clean Ir(111), Cl atom (bonded to W) of intact adsorbed WCl5, adsorbed at an areal density of 0.98/nm² | RPBE ΔSCF on r2SCAN+rVV10 geometries (remark: its lab check passed, but had no case like this; a charge-transfer final state, so the main line may lie higher) | binding energy of the Cl 2p3/2 photoemission line (zero at the Fermi level, calibrated using one measured line): 197.76 eV
bare Co(0001), Cl atom (bonded to 3 Co of the surface) of the adsorbed product of the step AlCl3 → AlCl2* + Cl*, coverage 1.19 per nm² | r2SCAN ΔSCF on r2SCAN+rVV10 geometries (remark: its lab check passed, but had no case like this; the product may have lower forms) | binding energy of the Cl 2p3/2 photoemission line (zero at the Fermi level, calibrated using one measured line): 198.64 eV